formula	space group	functional	mean interatomic distance between cobalt and its 9 nearest neighbouring atoms [Å]	mean interatomic distance between nickel and its 9 nearest neighbouring atoms [Å]
intermetallic Ti$_4$CoNiAl$_5$	#6	r2SCAN meta-GGA	2.482	2.506